Within PBE, RhCo3Ni [No. 44] (remark: doubtful: it includes the strain energy of another functional's geometry) is found to have an enthalpy of mixing ΔH_mix from the Immm end members RhCo4 and RhNi4 of -6.618 meV/atom.